First-principles data

With r²SCAN, we obtain for trigonal Li₁₃Sn₅ [P-3m1] a bulk elastic modulus of 31 GPa.